Computed values

compound	symmetry	theory	remark	result	experiment
monoclinic MnO12P3TiZn	#9	r²SCAN+U	-	largest phonon frequency in the Brillouin zone 1262 cm⁻¹; zone-center wavenumber νLO of the highest longitudinal mode 1262 cm⁻¹; phonon band center 486 cm⁻¹; Debye temperature from the first moment of the phonon density of states 932 K; largest gap in the vibrational density of states (VDOS) 217 cm⁻¹; E_ZPE 90.4 meV atom⁻¹	-
cubic indium digermanate	#227	r2SCAN	-	largest phonon frequency in the Brillouin zone 845 cm⁻¹; phonon band center 385 cm⁻¹; Debye temperature from the first moment of the phonon density of states 738 K; largest gap in the vibrational density of states (VDOS) 0 cm⁻¹; E_ZPE 71.6 meV atom⁻¹; specific isochoric heat capacity cv at T = 298 K 0.415 kJ/(kg K)	-
hexagonal GaHf3N2	#194	r2SCAN	-	largest phonon frequency in the Brillouin zone 546 cm⁻¹; phonon band center 262 cm⁻¹; Debye temperature from the first moment of the phonon density of states 502 K; largest gap in the vibrational density of states (VDOS) 234 cm⁻¹; E_ZPE 48.7 meV atom⁻¹; specific isochoric heat capacity cv at T = 298 K 0.200 kJ/(kg K)	-
tetragonal K2MgSnTe4	#121	r²SCAN+rVV10	-	largest phonon frequency in the Brillouin zone 274 cm⁻¹; zone-center wavenumber νLO of the highest longitudinal mode 274 cm⁻¹; phonon band center 113 cm⁻¹; Debye temperature from the first moment of the phonon density of states 216 K; largest gap in the vibrational density of states (VDOS) 33 cm⁻¹; E_ZPE 20.9 meV atom⁻¹	-
triclinic CrO6ScV2	#1	r²SCAN+U	-	largest phonon frequency in the Brillouin zone 697 cm⁻¹; zone-center wavenumber νLO of the highest longitudinal mode 690 cm⁻¹; phonon band center 389 cm⁻¹; Debye temperature from the first moment of the phonon density of states 746 K; largest gap in the vibrational density of states (VDOS) 0 cm⁻¹; E_ZPE 72.3 meV atom⁻¹	-
orthorhombic Ca5Ga2N4	#64	r2SCAN	-	largest phonon frequency in the Brillouin zone 578 cm⁻¹; phonon band center 271 cm⁻¹; Debye temperature from the first moment of the phonon density of states 519 K; largest gap in the vibrational density of states (VDOS) 13 cm⁻¹; E_ZPE 50.3 meV atom⁻¹; specific isochoric heat capacity cv at T = 298 K 0.590 kJ/(kg K)	-
tetragonal AgBi4F13	#82	r2SCAN	-	largest phonon frequency in the Brillouin zone 458 cm⁻¹; zone-center wavenumber νLO of the highest longitudinal mode 458 cm⁻¹; phonon band center 211 cm⁻¹; Debye temperature from the first moment of the phonon density of states 406 K; largest gap in the vibrational density of states (VDOS) 9 cm⁻¹; E_ZPE 39.3 meV atom⁻¹	-
triclinic InSe3	#1	r²SCAN+rVV10	-	largest phonon frequency in the Brillouin zone 251 cm⁻¹; phonon band center 131 cm⁻¹; Debye temperature from the first moment of the phonon density of states 251 K; largest gap in the vibrational density of states (VDOS) 32 cm⁻¹; E_ZPE 24.3 meV atom⁻¹; specific isochoric heat capacity cv at T = 298 K 0.272 kJ/(kg K)	-
tetragonal As2MnO4	#135	r²SCAN+U	-	largest phonon frequency in the Brillouin zone 820 cm⁻¹; phonon band center 325 cm⁻¹; Debye temperature from the first moment of the phonon density of states 624 K; largest gap in the vibrational density of states (VDOS) 86 cm⁻¹; E_ZPE 60.5 meV atom⁻¹; specific isochoric heat capacity cv at T = 298 K 0.514 kJ/(kg K)	-
Sr7CaRh2O12	R32	r2SCAN	may be too low, without LO-TO splitting	largest phonon frequency in the Brillouin zone 583 cm⁻¹	-
Zn3MnSe4	P-43m	r2SCAN	-	largest phonon frequency in the Brillouin zone 248 cm⁻¹; zone-center wavenumber νLO of the highest longitudinal mode 246 cm⁻¹; phonon band center 152 cm⁻¹; Debye temperature from the first moment of the phonon density of states 292 K; largest gap in the vibrational density of states (VDOS) 0 cm⁻¹; E_ZPE 28.3 meV atom⁻¹	-
tetragonal Bi4I2Ru	#87	r²SCAN+rVV10	-	largest phonon frequency in the Brillouin zone 274 cm⁻¹; phonon band center 91 cm⁻¹; Debye temperature from the first moment of the phonon density of states 175 K; largest gap in the vibrational density of states (VDOS) 40 cm⁻¹; E_ZPE 17.0 meV atom⁻¹; specific isochoric heat capacity cv at T = 298 K 0.143 kJ/(kg K)	-
BaY2S4	Pnma	r²SCAN+rVV10	-	largest phonon frequency in the Brillouin zone 349 cm⁻¹; zone-center wavenumber νLO of the highest longitudinal mode 349 cm⁻¹; phonon band center 183 cm⁻¹; Debye temperature from the first moment of the phonon density of states 350 K; largest gap in the vibrational density of states (VDOS) 0 cm⁻¹; E_ZPE 34.0 meV atom⁻¹	-
AgMgCrF6	P-31c	r²SCAN+U	-	largest phonon frequency in the Brillouin zone 612 cm⁻¹; phonon band center 290 cm⁻¹; Debye temperature from the first moment of the phonon density of states 557 K; largest gap in the vibrational density of states (VDOS) 32 cm⁻¹; E_ZPE 54.0 meV atom⁻¹; specific isochoric heat capacity cv at T = 298 K 0.622 kJ/(kg K)	-
cubic Ag3Ca4F12	#204	r2SCAN	may be too low, without LO-TO splitting	largest phonon frequency in the Brillouin zone 426 cm⁻¹	-
BaDy2S4	Pnma	r²SCAN+rVV10	-	largest phonon frequency in the Brillouin zone 336 cm⁻¹; zone-center wavenumber νLO of the highest longitudinal mode 336 cm⁻¹; phonon band center 174 cm⁻¹; Debye temperature from the first moment of the phonon density of states 333 K; largest gap in the vibrational density of states (VDOS) 8 cm⁻¹; E_ZPE 32.3 meV atom⁻¹	-
tetragonal Be2K2Na4O5	#136	r2SCAN	-	largest phonon frequency in the Brillouin zone 1012 cm⁻¹; zone-center wavenumber νLO of the highest longitudinal mode 1012 cm⁻¹; phonon band center 344 cm⁻¹; Debye temperature from the first moment of the phonon density of states 659 K; largest gap in the vibrational density of states (VDOS) 189 cm⁻¹; E_ZPE 63.9 meV atom⁻¹	-
monoclinic NbO4Rh	#13	r2SCAN	-	largest phonon frequency in the Brillouin zone 783 cm⁻¹; phonon band center 390 cm⁻¹; Debye temperature from the first moment of the phonon density of states 748 K; largest gap in the vibrational density of states (VDOS) 0 cm⁻¹; E_ZPE 72.5 meV atom⁻¹; specific isochoric heat capacity cv at T = 298 K 0.424 kJ/(kg K)	-
tetragonal Na2TiSi4O11·2H2O	#90	r2SCAN	-	largest phonon frequency in the Brillouin zone 3599 cm⁻¹; zone-center wavenumber νLO of the highest longitudinal mode 3599 cm⁻¹; phonon band center 671 cm⁻¹; Debye temperature from the first moment of the phonon density of states 1287 K; largest gap in the vibrational density of states (VDOS) 1833 cm⁻¹; E_ZPE 124.7 meV atom⁻¹	-
trigonal CGSe	#156	r2SCAN	may be too low, without LO-TO splitting	largest phonon frequency in the Brillouin zone 285 cm⁻¹	-
orthorhombic CaCuIn2	#63	r2SCAN	-	largest phonon frequency in the Brillouin zone 193 cm⁻¹; phonon band center 122 cm⁻¹; Debye temperature from the first moment of the phonon density of states 234 K; largest gap in the vibrational density of states (VDOS) 0 cm⁻¹; E_ZPE 22.7 meV atom⁻¹; specific isochoric heat capacity cv at T = 298 K 0.290 kJ/(kg K)	-
trigonal Mg2P2Sr	#164	r2SCAN	-	largest phonon frequency in the Brillouin zone 379 cm⁻¹; zone-center wavenumber νLO of the highest longitudinal mode 379 cm⁻¹; phonon band center 220 cm⁻¹; Debye temperature from the first moment of the phonon density of states 421 K; largest gap in the vibrational density of states (VDOS) 0 cm⁻¹; E_ZPE 40.9 meV atom⁻¹	-
hexagonal BLa3O9W	#173	r2SCAN	-	largest phonon frequency in the Brillouin zone 1321 cm⁻¹; zone-center wavenumber νLO of the highest longitudinal mode 1321 cm⁻¹; phonon band center 388 cm⁻¹; Debye temperature from the first moment of the phonon density of states 744 K; largest gap in the vibrational density of states (VDOS) 308 cm⁻¹; E_ZPE 72.1 meV atom⁻¹	-
monoclinic ordered CdSnSb1.5As0.5	#5	r²SCAN+rVV10	may be too low, without LO-TO splitting	largest phonon frequency in the Brillouin zone 215 cm⁻¹	-
cubic ordered In0.75Al1.25O3	#230	r2SCAN	-	largest phonon frequency in the Brillouin zone 900 cm⁻¹; phonon band center 426 cm⁻¹; Debye temperature from the first moment of the phonon density of states 817 K; largest gap in the vibrational density of states (VDOS) 56 cm⁻¹; E_ZPE 79.2 meV atom⁻¹; specific isochoric heat capacity cv at T = 298 K 0.520 kJ/(kg K)	-
cherepanovite (rhodium monoarsenide)	-	r2SCAN	-	largest phonon frequency in the Brillouin zone 265 cm⁻¹; phonon band center 161 cm⁻¹; Debye temperature from the first moment of the phonon density of states 310 K; largest gap in the vibrational density of states (VDOS) 0 cm⁻¹; E_ZPE 30.0 meV atom⁻¹; specific isochoric heat capacity cv at T = 298 K 0.265 kJ/(kg K)	-
Cs4HF3	Pm-3m	r²SCAN+rVV10	-	largest phonon frequency in the Brillouin zone 731 cm⁻¹; zone-center wavenumber νLO of the highest longitudinal mode 661 cm⁻¹; phonon band center 167 cm⁻¹; Debye temperature from the first moment of the phonon density of states 321 K; largest gap in the vibrational density of states (VDOS) 337 cm⁻¹; E_ZPE 31.1 meV atom⁻¹	-
Ba3CoScO6	R-3c	r²SCAN+U	-	largest phonon frequency in the Brillouin zone 591 cm⁻¹; zone-center wavenumber νLO of the highest longitudinal mode 591 cm⁻¹; phonon band center 295 cm⁻¹; Debye temperature from the first moment of the phonon density of states 565 K; largest gap in the vibrational density of states (VDOS) 0 cm⁻¹; E_ZPE 54.8 meV atom⁻¹	-
rhombohedral LiSe2Y	#166	r2SCAN	-	largest phonon frequency in the Brillouin zone 314 cm⁻¹; zone-center wavenumber νLO of the highest longitudinal mode 313 cm⁻¹; phonon band center 147 cm⁻¹; Debye temperature from the first moment of the phonon density of states 281 K; largest gap in the vibrational density of states (VDOS) 0 cm⁻¹; E_ZPE 27.3 meV atom⁻¹	-
orthorhombic Al5LaNi2	#71	r2SCAN	-	largest phonon frequency in the Brillouin zone 449 cm⁻¹; phonon band center 227 cm⁻¹; Debye temperature from the first moment of the phonon density of states 436 K; largest gap in the vibrational density of states (VDOS) 54 cm⁻¹; E_ZPE 42.3 meV atom⁻¹; specific isochoric heat capacity cv at T = 298 K 0.456 kJ/(kg K)	-
GeO2	I-42d	r2SCAN	-	largest phonon frequency in the Brillouin zone 956 cm⁻¹; zone-center wavenumber νLO of the highest longitudinal mode 956 cm⁻¹; phonon band center 429 cm⁻¹; Debye temperature from the first moment of the phonon density of states 823 K; largest gap in the vibrational density of states (VDOS) 235 cm⁻¹; E_ZPE 79.8 meV atom⁻¹	GeO2 (tetragonal, P42/mnm): Debye temperature 870 K
BiFe2ScO6	R3	r²SCAN+U	-	largest phonon frequency in the Brillouin zone 653 cm⁻¹; zone-center wavenumber νLO of the highest longitudinal mode 653 cm⁻¹; phonon band center 323 cm⁻¹; Debye temperature from the first moment of the phonon density of states 619 K; largest gap in the vibrational density of states (VDOS) 19 cm⁻¹; E_ZPE 60.0 meV atom⁻¹	-